5-atom bismuth cluster on the (111) surface of platinum, lowest heaped or upright form by r2SCAN+rVV10 (remark: the program warned about an electronic state) → minimum Bi–Bi distance within the cluster 3.16 Å, shortest bond length to surface Pt 2.67 Å, qB(cluster) 2.29 e, cluster-projected net spin moment, Hirshfeld scheme 0.0 μ_B, cluster–substrate binding energy excluding the relaxation of the detached cluster (positive = bound) 11.71 eV